Calculations on In3Sb3SeTe5S3 [Cm] with MACE-MPA-0+D3(BJ) (machine-learned potential) yield an E_f of -0.3 eV atom⁻¹.
Calculations on a neutral C interstitial in HfTa3C4 [R-3m] (under +3% of biaxial strain in the (111) plane, 32-atom cell, from the pure elements) with DFT (PBE) (remark: doubtful) yield an E_f of 3.8 eV.
Calculations on a neutral Ag vacancy (site 1 of 2) in Ag3In [Cmmm] (under +0.5% of biaxial strain in the (110) plane, 32-atom cell, In-rich) with DFT (PBEsol) yield an E_f of 0.6 eV.
Calculations on GaIn5P3As3 [Cm] with DFT (PBEsol) yield a V/N of 26 Å^3/atom.
Calculations on MgCdZnO3 [Cm] with r²SCAN+D3(BJ) (remark: doubtful: it includes the strain energy of another functional's geometry) yield an E_f of -1.9 eV atom⁻¹.
Calculations on Al2GaPAs2(11-20) surface [P3m1] (d_slab = 7.9 Å) with SCAN yield an EA of 4.2 eV.
When MnAs (phase not stated) is measured, the saturation moment per atom is 1.7 μB (saturation moment at 0 K). With DFT (PBEsol), we obtain for MnAs [Pnma] a magnetization M of 0.8 μB/atom.
With rVV10, we obtain for MoW(100) surface [Cmmm] (d_slab = 11.1 Å) (remark: doubtful: it includes the strain energy of another functional's geometry) a surface energy per unit area of 3.9 J/m^2.